Task: estimate the r2SCAN result for Lu₂Ga [No. 139] (lattice parameters set to Y₂Ga values).
Answer: phonon resistivity ρph perpendicular to c at T = 300 K 31.40 μΩ cm, e-ph resistivity at 300 K (I ∥ c) 91.39 μΩ cm, λe-ph 0.416 and electron mean free path λ (300 K) 4.873 nm